DFT results

LAK predicts that neutral $\mathrm{V_{B}}$ in B1 F5 Li2 [I4$_{1}$/amd] (32-atom cell) (remark: doubtful: the cell, or its vacuum, may be too small for this result) has a net spin moment of the cell of 1 μB and a largest spin moment on one atom of 0.259 μB.

HSE06 gives $\mathrm{F_{O}}$ (next to 1 Cr) in Cr1 In2 O8 Sb1 [Cmmm] (1 in 16) (remark: doubtful) a theoretical widest gap near the Fermi level of 1.719 eV.